Simulation summary

According to GGA-PBEsol, tetragonal CaZrNb2O8 (I-4m2) (sheared by +1.5% between the [110] and [001] axes) has a median of the optical transition energies of 7.426 eV, an energy relative to the unstrained structure of 0.239 meV/atom and a tangential stress of 0.376 GPa. According to rev-vdW-DF2, B2ClBr5 (Pm) has an average volume per atom of 29.9 A^3/atom. At the HSE level, cubic CuBSi4N4 (P-43m) shows an average volume per atom of 25.1 A^3/atom. According to GGA-PBEsol, tetragonal Ce2PtRh5B2 (I4/mmm) has a spin polarization near E_F of 83.50 % and a largest single-site spin moment (m_max) of 0.464 Bohr magnetons. At the B3LYP level, trigonal GeSi5 (P3m1) (-1.2% axial strain in the [11-20] direction) shows a calculated lowest direct band-gap energy E_dir of 2.059 eV. At the WC level, cubic Ca2ScNbO6 (Fm-3m) shows a calculated lowest direct band-gap energy E_dir of 2.702 eV. At the r²SCAN level, ZrIr2SiGe (I4mm) (-4.5% uniaxial strain along [001]) shows a unit-cell parameter a of 4.060 angstrom, a c lattice constant of 28.72 angstrom, a mass per unit volume of 12.13 g/cm³, a mean nearest-neighbour distance of 2.464 angstrom, a shortest Ir–X distance (X in the first shell) of 2.356 angstrom and a longest Ir–X distance (X = first-shell neighbor) of 2.431 angstrom. According to r²SCAN, cubic Cs3SO4H (P-43m) (keeping the Cs3SO4F lattice) has an elastic tensor component C44 of 11.04 GPa, a Poisson's ratio (Voigt–Reuss–Hill average) of 0.293, an aggregate compressional wave velocity V_P of 3.206 km/s, a transverse wave speed c_T in a polycrystalline solid of 1.736 km/s and an elastic-constant Debye temperature T_D of 202.2 K.